Calculated properties

Formula  Symmetry  lab value  Method  Result
beta-SiC  -  formation enthalpy -65.3 kJ/mol (β, cubic, 298 K)  DFT-HSE06  formation energy -0.28 eV atom⁻¹
Y5V2O12  P-1, #2  -  r2SCAN+U  mass density 5.07 g/cc; E_compound − E_competing phases 10 meV/atom
NaTaPd6  P4/mmm, #123  -  DFT-r2SCAN  mean atomic volume 15.5 Å³ per atom
ZrTiSi4  Amm2  -  DFT-r2SCAN  elastic shear modulus 107 GPa; modulus of elasticity 252 GPa
Ca12Hf5GeO24  P-1, #2  -  DFT-r2SCAN  magnetization M 0.00 μB/atom
CoInTe2  C2, #5  -  r2SCAN+rVV10  largest atomic magnetic moment 1.82 μB; spontaneous magnetization 0.00 T; ferromagnetic stabilization energy relative to the lowest competing magnetic order -12 meV per magnetic atom
LaCo4AlO3N  P4mm, #99  -  DFT-r2SCAN  mass density 6.78 g/cc; cohesive energy of the solid 5.41 eV atom⁻¹; N(EF) 0.231 per eV per atom
CsBa4O4  Cmcm  -  r2SCAN+rVV10  magnetization M 0.00 μB/atom